Relaxed structures from a DFT study of Cu on Ga's site near the interface of amorphous Al2O3 on amorphous InGa3Zn2O8

They can include metastable forms and reference structures, such as a clean host or a free molecule. Learned potentials proposed many of the starting structures, and made any amorphous part.

A periodic cell (Al52CuGa29In10O158Zn20, charge +2), relaxed in r2SCAN:
270
Lattice="11 0 0 0 11 0 0 0 25.3497" pbc="T T T"
O 7.86 9.373 0.218
Ga 8.32 3.89 0.291
O 0.278 9.904 0.288
In 2.506 3.904 0.454
Zn 7.542 0.316 0.676
Zn 3.611 0.678 0.721
O 5.573 7.18 0.665
Ga 9.581 9.097 0.929
Ga 5.529 5.235 0.967
Ga 3.437 7.34 1.021
O 8.942 5.465 1.127
O 5.808 3.212 1.216
O 3.674 5.464 1.185
O 1.516 7.729 1.216
In 10.984 6.192 1.274
O 8.994 2.821 1.646
O 3.005 2.296 1.689
Zn 10.936 2.861 1.743
O 3.298 10.078 1.722
O 0.374 0.981 1.795
Zn 1.441 9.714 1.911
O 8.979 10.562 2.118
O 6.263 0.363 2.165
O 0.796 4.464 2.333
O 9.85 7.793 2.318
Ga 6.036 2.101 2.623
Zn 8.284 6.409 2.74
O 6.013 5.525 2.795
O 3.938 7.811 2.791
O 7.24 8.012 3.05
Ga 10.268 0.372 3.17
Zn 8.7 3.683 3.303
Ga 5.623 7.292 3.358
Ga 3.858 9.859 3.443
In 7.278 10.021 3.439
Ga 2.825 2.015 3.465
O 0.366 9.829 3.596
O 4.646 2.554 3.866
Zn 4.757 4.587 3.876
O 0.93 6.717 3.871
Ga 10.695 8.076 3.944
O 7.268 2.47 3.95
O 2.874 0.344 4.118
Ga 1.267 4.816 4.083
O 10.011 1.875 4.275
O 8.729 5.272 4.29
Zn 2.771 7.146 4.316
O 5.423 9.781 4.397
O 1.758 2.951 4.587
O 3.108 5.227 4.684
O 8.654 10.706 4.891
O 2.948 8.917 5.029
Zn 1.602 10.357 5.102
Ga 8.317 1.545 5.202
O 5.191 7.239 5.18
Ga 5.5 2.482 5.555
O 5.899 4.292 5.599
O 10.004 8.008 5.611
O 0.521 4.702 5.826
Zn 10.717 2.906 5.855
Ga 4.612 8.864 5.964
O 6.67 1.19 6.137
In 7.803 5.03 6.179
Zn 4.794 5.858 6.389
O 8.761 2.906 6.481
In 2.448 3.861 6.519
Zn 10.737 6.343 6.533
In 9.103 9.587 6.644
O 4.067 2.455 6.741
O 0.548 10.322 6.657
O 4.513 10.464 6.982
O 7.071 9.194 7.184
O 0.968 2.465 7.433
O 1.336 7.074 7.389
Ga 6.286 10.834 7.355
O 9.175 5.806 7.468
O 6.314 6.015 7.64
Zn 1.533 0.592 7.718
O 3.646 5.091 7.747
Ga 0.862 8.764 7.706
O 4.199 8.057 7.768
O 8.871 0.272 8.022
In 8.024 2.206 8.424
O 10.117 8.866 8.414
Ga 4.439 1.94 8.458
Zn 2.853 6.712 8.631
O 6.116 1.163 8.705
In 6.171 7.85 8.723
Ga 3.843 9.797 8.658
O 3.137 0.762 8.892
Ga 5.43 4.835 8.907
O 2.012 9.55 8.861
O 7.106 3.977 9.065
Zn 8.781 5.037 9.149
Ga 0.375 2.717 9.199
O 9.644 3.198 9.5
O 5.443 9.702 9.645
O 0.252 0.878 9.692
O 4.506 3.306 9.684
Ga 9.62 10.907 9.701
Ga 9.489 7.904 9.823
O 1.635 3.914 9.851
O 4.857 6.332 9.919
O 7.742 7.483 9.992
Zn 1.903 0.092 10.343
O 9.92 6.196 10.384
Zn 6.294 0.235 10.534
O 8.225 0.925 10.537
O 1.927 6.913 10.478
Ga 3.115 3.349 10.878
O 9.908 9.46 10.905
In 0.652 5.343 11.093
O 2.925 9.814 11.285
O 2.511 1.74 11.581
Zn 8.022 6.226 11.572
In 9.127 2.482 11.652
Ga 4.548 6.384 11.705
Ga 2.13 8.263 11.711
O 10.951 3.446 11.967
O 3.657 4.708 12.05
O 5.375 0.983 12.111
O 8.206 4.383 12.147
O 6.253 6.784 12.351
Zn 3.738 0.058 12.514
Ga 9.939 9.108 12.723
O 10.384 0.995 12.825
O 3.468 7.481 12.779
O 8.616 7.78 12.831
Ga 1.169 1.454 12.859
O 0.66 8.271 12.961
Cu 6.891 8.329 13.053
O 0.487 5.557 13.205
Ga 6.214 1.859 13.446
O 5.471 9.377 13.428
O 8.056 1.889 13.58
O 2.083 10.998 13.598
Al 0.016 3.948 13.681
Al 7.835 4.228 13.847
Zn 4.32 4.437 13.796
O 6.673 10.07 13.814
O 6.101 3.652 13.857
O 1.283 2.781 14.107
Al 0.663 6.949 14.168
O 9.696 9.967 14.336
Ga 9.435 0.874 14.521
O 9.48 3.943 14.602
Al 3.574 7.468 14.563
O 4.763 6.203 14.743
O 7.535 5.738 14.843
O 2.134 6.534 15.065
O 5.511 1.346 15.178
O 3.349 9.127 15.154
O 10.395 7.226 15.324
Al 2.119 10.45 15.26
O 3.478 3.73 15.429
Al 6.455 10.884 15.513
Al 6.01 5.778 15.826
Al 8.815 6.507 15.838
Al 10.066 8.988 15.794
O 10.488 1.811 15.893
Al 1.254 2.376 15.868
Al 2.298 4.988 15.943
O 8.096 0.238 15.97
O 2.356 1.021 16.043
O 0.703 4.182 16.023
O 0.691 9.683 16.08
Al 4.804 2.775 16.18
O 8.45 8.281 16.169
Al 9.842 3.517 16.407
O 5.79 9.521 16.385
O 5.896 4.182 16.628
Al 4.104 9.129 16.813
O 8.157 2.725 16.988
O 8.974 5.104 16.963
O 4.128 7.45 17.09
Al 6.975 8.413 17.056
O 6.781 6.637 17.181
Al 7.431 4.2 17.505
O 2.946 10.174 17.51
Al 8.063 1.076 17.554
O 2.596 5.218 17.637
O 4.384 1.998 17.667
O 1.575 2.531 17.803
Al 1.18 9.586 17.845
Al 2.766 1.017 17.923
Al 2.936 6.866 18.205
O 1.516 7.9 18.218
O 6.573 0.497 18.305
O 10.347 3.42 18.261
O 10.357 9.092 18.309
Al 1.239 4.276 18.428
O 9.48 0.752 18.529
O 1.033 0.206 18.612
Al 10.997 1.766 18.62
O 0.204 5.703 18.582
O 7.14 8.602 18.732
Al 9.578 5.04 19.005
Al 10.869 7.416 19.013
O 7.58 4.795 19.131
Al 7.366 6.795 19.063
O 9.106 6.825 19.11
Al 5.233 1.51 19.213
Al 9.56 10.223 19.467
O 3.484 0.897 19.637
O 4.748 9.301 19.576
Al 6.459 9.974 19.722
O 3.526 6.735 19.835
O 6.101 2.844 20.145
O 1.941 4.226 20.134
O 6.03 6.418 20.148
O 0.558 1.876 20.306
O 8.099 10.315 20.392
Al 1.099 0.129 20.524
O 5.728 0.43 20.644
Al 6.189 4.639 20.589
Al 4.945 7.808 20.629
O 2.189 9.709 20.59
O 9.899 4.7 20.714
O 0.302 7.43 20.731
Al 3.865 10.444 20.68
Al 3.017 5.455 20.902
O 10.575 10.296 20.857
Al 1.391 2.995 21.315
O 4.453 4.54 21.394
O 6.375 8.77 21.381
Al 6.694 1.709 21.57
Al 0.161 5.786 21.628
Al 1.817 8.142 21.584
O 3.693 8.225 21.895
O 8.364 2.373 21.967
O 7.275 4.879 22.046
O 1.914 6.233 22.026
Al 7.729 9.669 22.007
Al 8.947 4.211 22.143
O 1.124 0.407 22.314
O 2.782 2.432 22.293
O 0.508 3.972 22.447
O 3.99 10.916 22.498
Al 4.222 3.368 22.701
Al 10.73 10.207 22.667
O 7.111 0.164 22.849
O 9.196 9.071 22.796
O 5.72 2.466 22.869
O 9.852 5.964 22.85
Al 2.587 0.813 23.096
O 0.913 8.832 23.069
O 5.087 6.4 23.32
Al 6.649 5.769 23.453
Al 4.278 7.9 23.504
Al 5.444 10.819 23.546
Al 8.736 1.701 23.582
Al 9.331 7.458 23.586
O 10.069 0.557 23.93
O 9.327 3.589 23.952
O 7.64 7.131 24.017
Al 0.093 3.97 24.122
O 5.49 9.128 24.085
O 4.11 3.505 24.454
O 2.17 0.553 24.745
O 2.961 8.011 24.655
Al 5.756 2.6 24.788
O 6.699 4.601 24.832
Al 1.135 8.388 24.814
O 5.166 0.871 24.927
O 7.575 1.959 24.912
O 0.958 5.19 25.018
O 10.348 7.699 25.012
O 0.595 2.616 25.135
Al 6.651 8.203 25.07
Al 0.471 0.765 25.284

A periodic cell (Al52CuGa29In10O158Zn20, charge +1, net moment 1 μB), relaxed in r2SCAN:
270
Lattice="11 0 0 0 11 0 0 0 25.3497" pbc="T T T"
O 7.869 9.372 0.219
Ga 8.346 3.876 0.255
O 0.279 9.893 0.287
In 2.498 3.893 0.457
Zn 7.586 0.33 0.727
Zn 3.607 0.669 0.72
O 5.575 7.173 0.663
Ga 9.584 9.083 0.933
Ga 5.531 5.227 0.971
Ga 3.431 7.328 1.026
O 8.937 5.447 1.143
O 5.788 3.2 1.221
O 3.674 5.454 1.178
O 1.513 7.716 1.216
In 10.979 6.175 1.282
O 8.982 2.803 1.632
O 2.996 2.286 1.689
Zn 10.923 2.842 1.744
O 3.294 10.07 1.72
O 0.365 0.962 1.793
Zn 1.435 9.711 1.916
O 8.978 10.551 2.126
O 6.263 0.35 2.168
O 0.79 4.442 2.335
O 9.845 7.783 2.321
Ga 6.029 2.088 2.624
Zn 8.277 6.404 2.746
O 6.004 5.519 2.797
O 3.927 7.801 2.792
O 7.228 8.007 3.04
Ga 10.269 0.356 3.185
Zn 8.687 3.681 3.282
Ga 5.613 7.286 3.362
Ga 3.84 9.846 3.447
Ga 2.819 2.002 3.467
In 7.27 10.01 3.459
O 0.363 9.811 3.6
O 4.641 2.533 3.868
O 7.27 2.457 3.938
Zn 4.751 4.567 3.873
O 0.925 6.701 3.861
Ga 10.688 8.059 3.952
O 2.846 0.328 4.114
Ga 1.264 4.801 4.087
O 10.013 1.867 4.273
O 8.716 5.257 4.286
Zn 2.762 7.136 4.33
O 5.409 9.772 4.392
O 1.758 2.939 4.588
O 3.103 5.216 4.667
O 8.665 10.694 4.886
O 2.937 8.912 5.028
Zn 1.588 10.351 5.129
Ga 8.313 1.534 5.195
O 5.175 7.24 5.177
Ga 5.497 2.464 5.56
O 5.9 4.275 5.588
O 9.965 7.973 5.599
O 0.515 4.685 5.827
Zn 10.707 2.89 5.869
Ga 4.6 8.868 5.972
O 6.665 1.163 6.117
In 7.798 5.019 6.183
Zn 4.788 5.841 6.366
O 8.752 2.887 6.474
In 2.432 3.827 6.531
Zn 10.73 6.329 6.55
O 0.49 10.283 6.648
O 4.069 2.447 6.742
In 9.117 9.579 6.654
O 4.511 10.476 6.974
O 7.072 9.191 7.172
O 0.956 2.428 7.433
O 1.354 7.062 7.357
Ga 6.283 10.827 7.373
O 9.177 5.759 7.47
O 6.302 6.023 7.619
O 3.639 5.078 7.712
Ga 0.846 8.731 7.722
Zn 1.457 0.531 7.799
O 4.184 8.08 7.764
O 8.875 0.262 8.042
In 8.031 2.212 8.425
O 10.1 8.797 8.403
Ga 4.444 1.95 8.464
Zn 2.87 6.7 8.622
O 6.128 1.182 8.695
In 6.154 7.854 8.718
Ga 3.828 9.826 8.659
O 1.983 9.612 8.818
O 3.154 0.771 8.906
Ga 5.415 4.843 8.89
O 7.091 3.985 9.043
Ga 0.371 2.729 9.203
Zn 8.744 5.066 9.185
O 9.635 3.201 9.485
O 5.454 9.733 9.612
O 0.266 0.879 9.689
O 4.494 3.324 9.676
Ga 9.62 10.927 9.728
O 1.637 3.945 9.796
Ga 9.45 7.902 9.848
O 4.779 6.339 9.864
O 7.707 7.445 9.987
Zn 1.971 0.189 10.416
O 9.907 6.197 10.376
O 1.884 6.952 10.425
Zn 6.277 0.271 10.544
O 8.227 0.943 10.555
Ga 3.094 3.365 10.866
O 9.895 9.468 10.896
In 0.65 5.367 11.056
O 2.945 9.806 11.255
O 2.451 1.792 11.566
In 9.137 2.503 11.645
Zn 7.961 6.244 11.661
Ga 4.546 6.355 11.674
Ga 2.112 8.271 11.679
O 10.957 3.48 11.905
O 3.607 4.714 12.044
O 5.327 1.068 12.055
O 8.223 4.373 12.161
O 6.177 6.692 12.374
Zn 3.915 10.794 12.615
O 3.443 7.475 12.739
Ga 9.908 9.069 12.715
O 8.619 7.779 12.824
O 10.415 1.075 12.869
Ga 1.235 1.439 12.918
O 0.667 8.283 12.947
Cu 6.822 8.361 13.002
O 0.515 5.559 13.18
Ga 6.201 1.835 13.433
O 5.402 9.569 13.426
O 8.059 1.983 13.622
Al 0.012 3.95 13.611
O 2.158 10.984 13.608
Zn 4.332 4.446 13.773
O 6.676 10.278 13.766
O 6.082 3.639 13.86
Al 7.846 4.146 13.856
O 1.276 2.82 14.127
Al 0.672 6.951 14.141
O 9.714 9.994 14.309
Ga 9.441 0.903 14.532
Al 3.567 7.464 14.506
O 9.533 3.966 14.612
O 7.547 5.687 14.843
O 4.737 6.205 14.778
O 2.134 6.542 15.058
O 5.506 1.373 15.192
O 3.337 9.093 15.158
O 10.401 7.228 15.293
Al 2.132 10.446 15.279
O 3.484 3.738 15.428
Al 6.462 10.901 15.456
Al 10.069 8.991 15.739
Al 6.023 5.775 15.808
Al 8.822 6.502 15.806
O 10.503 1.828 15.922
Al 1.265 2.401 15.887
O 8.101 0.258 15.968
O 2.348 1.031 16.044
Al 2.333 5.011 15.951
O 0.748 4.193 16.135
O 0.685 9.686 16.082
Al 4.815 2.787 16.171
O 8.469 8.284 16.163
Al 9.867 3.537 16.418
O 5.806 9.548 16.366
O 5.901 4.193 16.638
Al 4.124 9.132 16.791
O 8.168 2.742 16.996
O 8.996 5.122 16.968
Al 6.98 8.427 17.032
O 6.804 6.643 17.162
O 4.19 7.481 17.169
Al 8.071 1.087 17.549
Al 7.444 4.225 17.494
O 2.953 10.178 17.483
O 2.631 5.244 17.649
O 4.388 2.006 17.663
O 1.592 2.521 17.833
Al 1.179 9.585 17.843
Al 2.775 1.019 17.92
Al 2.963 6.888 18.225
O 1.532 7.906 18.222
O 6.591 0.508 18.333
O 10.353 3.424 18.28
O 10.376 9.093 18.341
Al 1.24 4.29 18.382
O 9.485 0.757 18.536
O 1.044 0.2 18.624
Al 0.008 1.77 18.625
O 0.206 5.713 18.592
O 7.137 8.619 18.715
Al 9.585 5.047 19.022
Al 7.374 6.814 19.044
Al 10.879 7.422 19.021
O 7.58 4.813 19.127
O 9.112 6.833 19.138
Al 5.238 1.516 19.2
Al 9.573 10.227 19.47
O 3.51 0.888 19.636
O 4.768 9.328 19.607
Al 6.475 10.003 19.712
O 3.528 6.758 19.865
O 6.088 2.883 20.118
O 1.936 4.237 20.122
O 6.04 6.445 20.142
O 0.559 1.867 20.319
O 8.113 10.299 20.398
Al 1.099 0.126 20.533
Al 6.194 4.676 20.575
Al 4.955 7.824 20.643
O 2.194 9.71 20.601
O 5.771 0.465 20.668
O 9.895 4.682 20.729
O 0.325 7.427 20.734
Al 3.861 10.444 20.695
Al 3.015 5.455 20.899
O 10.577 10.297 20.87
Al 1.391 3.007 21.304
O 4.457 4.547 21.392
O 6.378 8.777 21.412
Al 6.676 1.798 21.511
Al 0.168 5.783 21.629
Al 1.832 8.132 21.59
O 3.702 8.243 21.913
O 8.347 2.355 21.976
O 7.273 4.872 22.045
O 1.926 6.228 22.038
Al 7.753 9.644 22.003
Al 8.949 4.195 22.172
O 1.135 0.391 22.326
O 2.784 2.43 22.28
O 0.522 3.975 22.453
O 4.009 10.926 22.502
Al 4.219 3.372 22.697
Al 10.746 10.185 22.671
O 9.864 5.99 22.831
O 9.211 9.049 22.794
O 7.197 0.146 22.915
O 5.718 2.459 22.861
Al 2.596 0.817 23.1
O 0.925 8.816 23.077
O 5.097 6.406 23.316
Al 8.574 1.455 23.514
Al 6.654 5.76 23.459
Al 4.288 7.904 23.516
Al 9.336 7.449 23.594
Al 5.465 10.825 23.551
O 10.043 0.506 23.916
O 9.317 3.676 23.956
O 7.646 7.12 24.031
Al 0.079 3.958 24.123
O 5.5 9.135 24.096
O 4.103 3.499 24.448
O 2.165 0.554 24.747
O 2.968 8.006 24.663
Al 5.753 2.605 24.795
O 6.686 4.583 24.833
Al 1.137 8.374 24.82
O 5.156 0.878 24.919
O 7.572 1.942 24.907
O 0.956 5.173 25.026
O 10.351 7.687 25.021
O 0.573 2.598 25.131
Al 6.659 8.201 25.079
Al 0.458 0.754 25.277

A periodic cell (Al52CuGa29In10O158Zn20), relaxed in r2SCAN:
270
Lattice="11 0 0 0 11 0 0 0 25.3497" pbc="T T T"
Ga 8.356 3.871 0.247
O 7.882 9.361 0.221
O 0.286 9.887 0.298
In 2.495 3.882 0.465
Zn 7.616 0.326 0.733
Zn 3.606 0.655 0.72
O 5.584 7.162 0.663
Ga 9.591 9.069 0.949
Ga 5.529 5.212 0.967
Ga 3.44 7.323 1.02
O 8.952 5.447 1.111
O 5.778 3.175 1.218
O 3.675 5.449 1.165
O 1.523 7.714 1.209
In 10.989 6.173 1.279
O 8.988 2.784 1.61
O 2.982 2.265 1.69
Zn 10.927 2.83 1.748
O 3.287 10.074 1.744
O 0.363 0.949 1.811
Zn 1.431 9.701 1.943
O 6.272 0.312 2.148
O 8.994 10.54 2.136
O 0.799 4.437 2.313
O 9.858 7.771 2.336
Ga 6.025 2.048 2.613
Zn 8.282 6.367 2.729
O 6.003 5.496 2.788
O 3.943 7.796 2.78
O 7.244 7.985 3.027
Ga 10.276 0.339 3.222
Zn 8.698 3.595 3.299
Ga 5.625 7.267 3.351
Ga 2.801 1.963 3.469
Ga 3.84 9.836 3.471
In 7.287 9.991 3.466
O 0.372 9.794 3.639
O 4.634 2.479 3.849
O 0.948 6.705 3.833
O 7.274 2.382 3.926
Zn 4.764 4.519 3.865
Ga 10.69 8.035 3.983
O 2.816 0.297 4.147
Ga 1.274 4.801 4.065
O 8.706 5.205 4.244
O 9.993 1.863 4.286
Zn 2.789 7.122 4.318
O 5.426 9.756 4.385
O 1.749 2.94 4.56
O 3.116 5.205 4.625
O 8.701 10.644 4.899
O 2.985 8.879 5.044
Ga 8.297 1.473 5.231
O 5.209 7.212 5.167
Zn 1.604 10.262 5.201
Ga 5.475 2.386 5.55
O 5.88 4.204 5.568
O 10 7.953 5.646
O 0.526 4.714 5.8
Zn 10.641 2.963 5.881
Ga 4.672 8.849 5.986
O 6.636 1.078 6.089
In 7.774 4.974 6.137
Zn 4.79 5.812 6.351
O 8.711 2.854 6.474
In 2.422 3.822 6.501
O 4.02 2.393 6.699
Zn 10.762 6.317 6.66
In 9.102 9.511 6.707
O 0.554 10.241 6.764
O 4.549 10.45 6.996
O 7.053 9.118 7.155
O 0.926 2.481 7.404
O 9.181 5.64 7.39
Ga 6.336 10.792 7.446
O 1.32 7.096 7.503
O 6.311 5.959 7.58
O 3.613 5.067 7.666
Zn 1.451 0.613 7.759
O 4.242 8.051 7.762
O 8.762 0.266 7.984
Ga 0.767 8.739 7.956
Ga 4.407 1.893 8.416
In 8.032 2.26 8.476
Zn 2.926 6.705 8.615
O 10.002 8.913 8.599
O 6.111 1.208 8.683
In 6.21 7.779 8.742
Ga 3.858 9.773 8.664
O 3.113 0.705 8.863
Ga 5.451 4.795 8.894
O 2.046 9.439 9.032
O 7.122 4.01 9.137
Ga 0.36 2.758 9.191
Zn 8.727 5.264 9.207
O 9.645 3.248 9.504
O 0.271 0.88 9.583
O 4.464 3.283 9.609
O 5.54 9.734 9.576
Ga 9.622 10.89 9.633
O 1.662 3.915 9.801
O 4.813 6.283 9.816
O 7.812 7.136 9.897
O 10.323 6.269 9.978
Ga 9.489 7.89 10.274
Zn 1.913 0.056 10.377
O 8.234 0.986 10.493
Zn 6.266 0.333 10.558
O 2.316 6.883 10.681
Ga 3.108 3.273 10.845
O 10.068 9.658 10.961
In 0.766 5.386 11.056
O 3.079 9.866 11.348
O 2.41 1.717 11.532
In 9.121 2.568 11.604
Ga 4.193 6.338 11.569
Zn 7.667 6.332 11.812
O 10.99 3.458 11.933
Ga 2.241 8.369 11.862
O 5.257 1.299 11.95
O 3.512 4.619 12.048
O 8.269 4.485 12.171
O 9.102 7.647 12.224
O 5.867 6.697 12.323
Zn 3.805 0.157 12.589
Ga 9.999 9.155 12.732
O 10.328 1.064 12.862
Ga 1.112 1.527 12.855
O 3.389 7.447 12.991
O 0.766 8.389 13.041
Cu 5.799 8.383 12.994
O 0.61 5.585 13.163
Ga 6.235 1.845 13.409
O 6.897 10.866 13.497
O 2.049 0.076 13.575
O 8.109 2.165 13.647
Al 0.022 4.011 13.611
Zn 4.365 4.471 13.742
O 5.575 10.056 13.687
O 6.098 3.67 13.839
Al 7.876 4.131 13.847
O 1.246 2.844 14.138
Al 0.738 6.981 14.128
O 9.69 9.968 14.342
Ga 9.386 0.911 14.534
O 9.578 4.086 14.651
O 7.554 5.714 14.816
Al 3.573 7.46 14.784
O 4.685 6.106 14.873
O 3.371 9.225 15.136
O 5.495 1.409 15.186
O 2.087 6.553 15.189
O 10.403 7.221 15.226
Al 2.078 10.473 15.203
Al 6.417 10.87 15.256
O 3.469 3.692 15.422
Al 6.054 5.737 15.803
Al 8.874 6.451 15.766
Al 10.081 8.961 15.756
O 8.044 0.245 15.929
O 10.487 1.835 15.91
Al 1.262 2.389 15.883
Al 2.363 4.98 15.959
O 2.325 1.001 16.06
O 0.701 9.667 16.079
Al 4.811 2.769 16.165
O 0.77 4.177 16.206
O 8.495 8.219 16.176
Al 9.868 3.533 16.427
O 5.844 9.58 16.36
O 5.917 4.165 16.646
Al 4.141 9.254 16.776
O 8.177 2.72 16.991
O 8.967 5.117 16.986
O 4.039 7.553 16.966
Al 6.998 8.433 17.008
O 6.715 6.664 17.182
Al 8.036 1.053 17.511
Al 7.44 4.18 17.517
O 2.966 10.191 17.584
O 4.375 2.004 17.674
O 2.656 5.239 17.659
O 1.577 2.497 17.849
Al 1.189 9.591 17.843
Al 2.764 1.022 17.936
Al 2.946 6.91 18.165
O 1.512 7.91 18.235
O 10.337 3.421 18.289
Al 1.228 4.288 18.34
O 10.36 9.089 18.321
O 6.584 0.511 18.37
O 9.461 0.746 18.512
O 1.014 0.192 18.64
Al 10.987 1.764 18.631
O 0.195 5.715 18.583
O 7.143 8.634 18.698
Al 9.575 5.048 19.022
Al 7.359 6.82 19.019
Al 10.864 7.424 19.018
O 7.571 4.803 19.135
O 9.098 6.83 19.142
Al 5.224 1.522 19.208
Al 9.569 10.227 19.459
O 4.776 9.333 19.598
O 3.493 0.908 19.664
Al 6.48 10.026 19.689
O 3.556 6.768 19.796
O 6.083 2.883 20.122
O 1.931 4.234 20.096
O 6.05 6.451 20.146
O 0.54 1.866 20.329
O 8.112 10.299 20.4
Al 1.094 0.124 20.535
Al 6.198 4.68 20.573
Al 4.963 7.831 20.63
O 2.197 9.709 20.608
O 5.754 0.463 20.683
O 9.891 4.68 20.729
O 0.307 7.434 20.733
Al 3.864 10.451 20.692
Al 3.02 5.464 20.836
O 10.572 10.289 20.866
Al 1.395 3.013 21.287
O 4.451 4.557 21.374
O 6.372 8.773 21.419
Al 6.666 1.8 21.512
Al 0.169 5.782 21.619
Al 1.827 8.132 21.581
O 3.705 8.217 21.899
O 8.341 2.346 21.976
O 7.273 4.867 22.048
O 1.936 6.229 21.989
Al 7.75 9.636 21.997
Al 8.948 4.187 22.17
O 1.131 0.383 22.328
O 2.783 2.43 22.274
O 0.533 3.979 22.446
O 4 10.911 22.508
Al 4.211 3.386 22.69
Al 10.743 10.178 22.668
O 9.873 5.991 22.83
O 9.209 9.043 22.791
O 7.193 0.136 22.916
O 5.711 2.469 22.858
Al 2.592 0.816 23.098
O 0.924 8.809 23.076
O 5.097 6.386 23.329
Al 8.567 1.435 23.509
Al 6.658 5.751 23.465
Al 4.293 7.889 23.506
Al 5.461 10.81 23.549
Al 9.341 7.446 23.596
O 10.039 0.493 23.917
O 9.323 3.672 23.946
O 7.65 7.112 24.032
Al 0.085 3.951 24.116
O 5.503 9.122 24.096
O 4.096 3.498 24.444
O 2.162 0.546 24.745
O 2.975 8.005 24.655
Al 5.747 2.595 24.79
O 6.689 4.57 24.836
Al 1.144 8.377 24.822
O 5.143 0.872 24.907
O 7.569 1.93 24.899
O 0.963 5.166 25.016
O 10.356 7.687 25.023
O 0.568 2.587 25.13
Al 6.666 8.194 25.083
Al 0.459 0.745 25.288
